PtTeSe [P-3m1, No. 164] by DFT-LDA (remark: doubtful: it includes the strain energy of another functional's geometry) → formation energy from the elements -0.28 eV per atom
LiBGeS4 [I-4, No. 82] by PET-MAD-S 1.6 (machine-learned potential) → formation energy from the elements -0.74 eV per atom
MoSnS3Se [C2/m, No. 12] by r2SCAN+D3(BJ) → formation energy from the elements -0.42 eV per atom
MgIrZn2O6 [R3] by DFT-LDA (remark: doubtful: it includes the strain energy of another functional's geometry) → formation energy from the elements -1.68 eV per atom
HfTi2Cr2N5 (hafnium titanium chromium nitride) [R-3m, No. 166] by r2SCAN meta-GGA (remark: not the ground state) → formation energy from the elements -1.45 eV per atom
IrPO2F6 [Cmmm, No. 65] by r2SCAN+D3(BJ) → formation energy from the elements -1.54 eV per atom
Co2Ni3PtSi6 (cobalt nickel platinum silicide) [Pm, No. 6] by r2SCAN meta-GGA → formation energy from the elements -0.42 eV per atom
HfTa3Nb3C7 (hafnium tantalum niobium carbide) [R3m, No. 160] by DFT (PBEsol) → formation energy from the elements -0.72 eV per atom
AgPd3Au2Sn8 [Pm] by PET-OMat-S (machine-learned potential) → formation energy from the elements -0.29 eV per atom
Mo-W-Cr compound MoWCr4 [Pmma, No. 51] by PET-OMat-S (machine-learned potential) → formation energy from the elements 0.08 eV per atom
Cd2Pb2S3Se [Pmm2, No. 25] by MACE-MPA-0 (machine-learned potential) → formation energy from the elements -0.47 eV per atom
AlNbO4 (aluminum niobium oxide) [P21212, No. 18] by optPBE-vdW → formation energy from the elements -3.02 eV per atom
Zr-Pd-Ga compound ZrPd5Ga [P4/mmm, No. 123] by HSE06 hybrid DFT → formation energy from the elements -0.92 eV per atom
V-Cr compound VCr [Imma, No. 74] by r2SCAN meta-GGA → formation energy from the elements 0.04 eV per atom
Ta2NbW8 [C2/m] by r2SCAN meta-GGA → formation energy from the elements -0.07 eV per atom
Ba-Sr-Zn-In compound BaSrZn6In [P-3m1, No. 164], P-3m1 atomic arrangement with 100% mixed pairs by DFT (PBEsol) → formation energy from the elements -0.19 eV per atom
HgAgCuSiS4 [I-4, No. 82] by r2SCAN meta-GGA → formation energy from the elements -0.46 eV per atom
CrRuP (chromium ruthenium phosphide) [Pnma, No. 62] by r2SCAN meta-GGA → formation energy from the elements -0.62 eV per atom
Li2O (lithium oxide) [P42/mnm, No. 136] by RPA@r2SCAN → formation energy from the elements -1.97 eV per atom [lab value: Li2O (fluorite type, Fm-3m): formation enthalpy = -142.4 kcal/mol (298 K)]
ScGaB2O6 [R-3] by RPA@r2SCAN → formation energy from the elements -2.85 eV per atom
PbCrF6 (lead chromium fluoride) [Fm-3m, No. 225] by SCAN+rVV10 → formation energy from the elements -2.58 eV per atom
HfMo2Si2C5 [P3m1] by r2SCAN meta-GGA → formation energy from the elements 0.01 eV per atom
NaFeBi2O6 (sodium iron bismuth oxide) [R3, No. 146] by DFT (PBEsol) → formation energy from the elements -1.23 eV per atom
Cr-Ru-Fe-Ga compound CrRuFeGa [F-43m, No. 216] by RPA@PBEsol (remark: doubtful: it includes the strain energy of another functional's geometry) → formation energy from the elements -0.14 eV per atom